{"compound": "a-SiO2 with 4.1 OH/nm²", "system": "etch step (*O)SiF3 + HCl(g) → *OH + SiClF3(g) (HCl breaking the last Si-O back bond; once the site has reacted with 2 HF), initial bond lengths at one Si site: Si–F 1.56, 1.57, 1.57 Å, Si–O 1.60 Å, cell area 1.45 nm²", "method": "transition-state theory on ωB97M-V//r2SCAN+rVV10", "remark": "r2SCAN+rVV10 missed its lab check on barriers; one patch of a glass that a learned potential made; one site of one small amorphous model; the surface is metastable, as it has a lower form", "log10 r (r in s⁻¹ per free site) from the gas phase at 1 Torr, 25 °C": -16.5, "log10 r (r in s⁻¹ per free site) from the gas phase at 1 Torr, 250 °C": -8.6, "log10 r (r in s⁻¹ per free site) from the gas phase at 1 Torr, 600 °C": -4.3, "log10 of the kinetic constant in s⁻¹ for the adsorbed molecule passing over the barrier at 25 °C": -12.4, "log10 of the kinetic constant in s⁻¹ for the adsorbed molecule passing over the barrier at 250 °C": -2.1, "log10 of the kinetic constant in s⁻¹ for the adsorbed molecule passing over the barrier at 600 °C": 3.3}
{"compound": "otherwise Cl-covered Si(001)-2×1", "system": "reaction Si2H6(g) → Si2H5* + H* (dissociative adsorption) at the two atoms of one dimer (bare Si and bare Si), 2.36 nm² cell", "method": "transition-state theory on HSE06-D3(BJ)//r2SCAN+rVV10 with a CCSD(T) cluster correction", "remark": "r2SCAN+rVV10 missed its lab check on barriers", "log10 r (r in s⁻¹ per free site), from the gas phase at 1 Torr and 400 °C": 3.6, "log10 r (r in s⁻¹ per free site), from the gas phase at 1 Torr and 600 °C": 3.1, "log10 r (r in s⁻¹ per free site), from the gas phase at 1 Torr and 800 °C": 2.9, "log10 r (r in s⁻¹ per free site), from the gas phase at 1 Torr and 1000 °C": 2.8, "log10[k(400 °C)/s⁻¹], starting from the adsorbed state": 9.9, "log10[k(600 °C)/s⁻¹], starting from the adsorbed state": 10.5}
{"compound": "F-terminated Si0.5Ge0.5(100)-(2×1) with one F per dimer atom", "system": "etch step (*Si)2SiF2 + HF(g) → (*Si)SiF3 + *SiH (HF breaking the Si-Si back bond; once the site has reacted with 1 F2), reacting Si initially bonded to two F (1.59, 1.59 Å) and two Si (2.33, 2.34 Å), breaking the 2.34 Å bond, cell area 1.22 nm²", "method": "transition-state theory on RPBE//r2SCAN+rVV10", "remark": "r2SCAN+rVV10 missed its lab check on barriers; one random arrangement of the alloy", "log₁₀ of the barrier-crossing rate (s⁻¹ per free site) from the gas phase at 25 °C and 1 Torr": -21.6, "log₁₀ of the barrier-crossing rate (s⁻¹ per free site) from the gas phase at 250 °C and 1 Torr": -11.3, "log₁₀ of the barrier-crossing rate (s⁻¹ per free site) from the gas phase at 600 °C and 1 Torr": -5.8}